We ran PET-MAD-S 1.6 (machine-learned potential) on monoclinic Ge2 Ir1 Pt3 Si2 (No. 6) (under biaxial strain of +3% in the (001) plane) and found that its energy relative to the unstrained cell is 20.68 meV/atom and its mean in-plane stress, positive in tension is 6.649 GPa.

We ran DFT (LDA) on tetragonal ordered PbSe0.5Te0.5 (No. 99) (uniaxially strained by +1% along [001]) and found that its energy relative to the unstrained cell is 0.710 meV/atom and its uniaxial stress, positive in tension is 0.803 GPa.

We ran PET-OMat-S (machine-learned potential) on trigonal ordered CdSe0.5Te0.5 (No. 156) (under biaxial strain of +1.6% in the (0001) plane, other dimensions fixed) and found that its energy relative to the unstrained cell is 4.465 meV/atom and its mean in-plane stress, positive in tension is 1.301 GPa.

When orthorhombic Co4 Fe3 Ni5 (No. 25) ([001], [010] shear strain component = +5.4%) is calculated with EAM (force field), the energy relative to the unstrained cell is 10.98 meV/atom and the shear stress is 5.859 GPa.

We ran DFT-PBE on tetragonal As3 Ga1 In2 (No. 119) (under biaxial strain of -1.6% in the (001) plane) and found that its energy relative to the unstrained cell is 3.861 meV/atom and its mean in-plane stress, positive in tension is -1.336 GPa.

We ran DFT-PBE on zinc blende ZnS ([001], [110] shear strain component = +3.6%) and found that its energy relative to the unstrained cell is 3.711 meV/atom and its shear stress is 1.644 GPa.

When tetragonal Pb1 Sn4 Te5 (No. 139) (under biaxial strain of +1% in the (100) plane) is calculated with PET-MAD-S 1.6 (machine-learned potential), the energy relative to the unstrained cell is 1.351 meV/atom and the mean in-plane stress, positive in tension is 0.662 GPa.

When hexagonal Co6 Li1 P4 (No. 187) (under biaxial strain of -3% in the (11-20) plane) is calculated with PET-OMAD-S (machine-learned potential), the energy relative to the unstrained cell is 24.03 meV/atom and the mean in-plane stress, positive in tension is -12.33 GPa.

We ran SevenNet-0 (machine-learned potential) on Zr2TiN3 (P21/m) (+1% biaxial strain in the (010) plane) and found that its energy relative to the unstrained cell is 2.728 meV/atom and its mean in-plane stress, positive in tension is 3.760 GPa.

We ran DFT-r2SCAN on alpha-rhombohedral B (uniaxially strained by +1.5% along [1-100]) and found that its energy relative to the unstrained cell is 2.061 meV/atom and its uniaxial stress, positive in tension is 6.244 GPa.

We ran SevenNet-l3i5 (machine-learned potential) on ZnSiAsSb (R3m) (-0.5% biaxial strain in the (0001) plane) and found that its energy relative to the unstrained cell is 0.270 meV/atom and its mean in-plane stress, positive in tension is -0.351 GPa.

When tetragonal Cd1 Ge1 S2 (No. 140) (under biaxial strain of +1.2% in the (001) plane) is calculated with DFT-PBE (remark: doubtful: it includes the strain energy of another functional's geometry), the energy relative to the unstrained cell is -4.728 meV/atom.

When orthorhombic Cd2 S2 Se1 Zn1 (No. 44) (uniaxially strained by +1% along [100]) is calculated with PET-OMat-S (machine-learned potential), the energy relative to the unstrained cell is 0.451 meV/atom and the uniaxial stress, positive in tension is 0.562 GPa.

When orthorhombic BaTiO3 (under biaxial strain of -0.75% in the (010) plane) is calculated with PET-OMat-S+D3(BJ) (machine-learned potential), the energy relative to the unstrained cell is 1.432 meV/atom and the mean in-plane stress, positive in tension is -2.376 GPa.

We ran MACE-MPA-0 (machine-learned potential) on rhombohedral Ga1 In1 O4 Zn1 (No. 160) (uniaxially strained by +2% along [11-20]) and found that its energy relative to the unstrained cell is 2.069 meV/atom and its uniaxial stress, positive in tension is 2.705 GPa.

When monoclinic ordered In0.5Ga1.5O3 (No. 8) (under biaxial strain of -2.4% in the (100) plane, other dimensions fixed) is calculated with CHGNet 0.3.0 (machine-learned potential), the energy relative to the unstrained cell is 7.476 meV/atom and the mean in-plane stress, positive in tension is -4.011 GPa.

When monoclinic B2 Na4 O5 (No. 15) (under biaxial strain of +2% in the (100) plane, other dimensions fixed) is calculated with DFT-PBE, the energy relative to the unstrained cell is 2.579 meV/atom and the mean in-plane stress, positive in tension is 1.998 GPa.

We ran DFT-PBEsol on rhombohedral Cl12 Cs4 Hf1 Sn1 (No. 166) (under biaxial strain of -1.5% in the (10-10) plane) and found that its energy relative to the unstrained cell is 1.275 meV/atom and its mean in-plane stress, positive in tension is -0.370 GPa.

When monoclinic ordered Hf0.25Ti0.75O2 (No. 8) (under biaxial strain of -3.6% in the (001) plane) is calculated with GFN1-xTB (tight binding), the energy relative to the unstrained cell is 25.52 meV/atom and the mean in-plane stress, positive in tension is -10.55 GPa.

We ran PET-OMAD-S (machine-learned potential) on monoclinic Ge1 Si1 W1 (No. 6) (under biaxial strain of -2% in the (001) plane) and found that its energy relative to the unstrained cell is 17.78 meV/atom and its mean in-plane stress, positive in tension is -10.43 GPa.

We ran DFT-r2SCAN on Ba2H3NO6 (P-62m) (+2% uniaxial strain along [0001], other dimensions held) and found that its energy relative to the unstrained cell is 0.970 meV/atom and its uniaxial stress, positive in tension is 1.762 GPa.

When rhombohedral Mo1 Se1 Te1 (No. 160) (under biaxial strain of +2% in the (0001) plane) is calculated with r2SCAN+rVV10, the energy relative to the unstrained cell is 10.02 meV/atom and the mean in-plane stress, positive in tension is 3.421 GPa.

We ran GFN1-xTB (tight binding) on trigonal Ga2 In1 P3 (No. 156) (under biaxial strain of -2.25% in the (0001) plane, other dimensions fixed) and found that its energy relative to the unstrained cell is 13.13 meV/atom and its mean in-plane stress, positive in tension is -4.223 GPa.

When monoclinic Pt1 Si2 Ti1 (No. 11) (under biaxial strain of +2.25% in the (001) plane, other dimensions fixed) is calculated with PET-MAD-S 1.6 (machine-learned potential) (remark: doubtful: it relaxed to a cell whose proportions differ from the given one's by over 8%), the energy relative to the unstrained cell is 10.17 meV/atom and the mean in-plane stress, positive in tension is 4.274 GPa.